Computed values

At the r2SCAN level, the (110) surface of ScCu2Al (space group Fm-3m) (8.7 Å film) shows a surface energy of 1.60 J/m2.
At the LDA level, the CuHf₂Si₄ (001) surface (space group Cmcm, No. 63) (film 5.5 angstroms in thickness) (remark: doubtful: it includes the strain energy of another functional's geometry) shows a surface energy of 2.30 J/m2.
According to r2SCAN, the CoGaTi₂ (110) surface (space group P4/mmm, No. 123) (film 5.9 angstroms in thickness) has a surface energy of 1.76 J/m2.
At the r2SCAN level, the Sb₂SnZn₂ (100) surface (space group I4cm, No. 108) (film 12.5 angstroms in thickness) shows a surface energy of 0.35 J/m2.
At the HISS+SOC level, the (010) surface of SrCuInSe3 (space group P21/m) (8.1 Å film) (remark: doubtful: it includes the strain energy of another functional's geometry) shows a surface energy of 0.36 J/m2.
At the BEEF-vdW level, the (101) surface of Sr2YCu3O6 (space group P4/mmm) (10.7 Å film) (remark: doubtful: it includes the strain energy of another functional's geometry) shows a surface energy of 0.80 J/m2.
According to HISS, the As₂CdNa₄ (11-20) surface (space group R-3m, No. 166) (film 10.2 angstroms in thickness) (remark: doubtful: it includes the strain energy of another functional's geometry) has a surface energy of 0.37 J/m2.
At the HSE03 level, the CdCu₂GeS₃Se (010) surface (space group Cm, No. 8) (film 3.9 angstroms in thickness) (remark: doubtful: it includes the strain energy of another functional's geometry) shows a surface energy of 0.43 J/m2.